Simulation summary

Task: estimate the HSE result for GaGe2Si4As [R3m].
Answer: theoretical least direct gap 1.59 eV

Task: estimate the HSE result for cubic K₆Cd₃V₄S₁₆ [I4̄3d, cubic].
Answer: theoretical least direct gap 2.25 eV

Task: estimate the HSE result for tetragonal BeGeP₂ [P4̄m2, tetragonal].
Answer: theoretical least direct gap 1.83 eV

Measurements on WO3 (P21/c) find a smallest direct gap of 3.5 eV (direct optical gap, photoelectrochemical) and a band gap of 2.6 eV.
Q: What does r²SCAN give for gamma-tungsten trioxide?
A: The theoretical least direct gap is 2.04 eV and the theoretical band gap with spin-orbit coupling is 1.97 eV.

Q: What does HSE give for tetragonal HgAl₂SnAs₄ [I4̄2m, tetragonal]?
A: The theoretical least direct gap is 0.96 eV, the theoretical band gap with spin-orbit coupling is 0.84 eV, the density is 5.50 g/cm³ and the energy above competing phases is 18 meV/atom.

Q: What does r²SCANh give for rhombohedral mercury titanate (HgTiO₃) [R3c, rhombohedral]?
A: The theoretical least direct gap is 2.65 eV, the density is 8.63 g/cm³ and the energy above competing phases is 68 meV/atom.

In the lab, Mg2SiO4 (Pnma) shows a density of 3.222 g/cm³ (300 K). In the lab, Mg2SiO4 (forsterite, Pnma) shows a band gap of 8.8 eV.
Q: What does HSE give for rhombohedral magnesium orthosilicate (Mg₂SiO₄) [R3̄, rhombohedral]?
A: The theoretical least direct gap is 6.11 eV, the density is 2.68 g/cm³ and the energy above competing phases is 22 meV/atom.

Q: What does r²SCAN+U give for orthorhombic nickel tantalate (NiTa₂O₆) [Pbcn, orthorhombic]?
A: The theoretical least direct gap is 4.01 eV.